We ran DFT-PBE on LaZn3Si2 (P6/mmm) (remark: without LO-TO splitting) and found that its maximum zone-center phonon frequency (no LO-TO splitting) is 314 1/cm.
When antifluorite Rb2Te is calculated with SevenNet-0 (machine-learned potential) (remark: without LO-TO splitting), the maximum zone-center phonon frequency (no LO-TO splitting) is 59 1/cm.
We ran PET-OMat-S (machine-learned potential) on WNbMo2 (C2/m) (remark: without LO-TO splitting) and found that its maximum zone-center phonon frequency (no LO-TO splitting) is 266 1/cm.
When In3PAs2 (I-4m2) (+3% biaxial strain parallel to (001)) is calculated with SevenNet-l3i5 (machine-learned potential) (remark: without LO-TO splitting), the maximum zone-center phonon frequency (no LO-TO splitting) is 301 1/cm.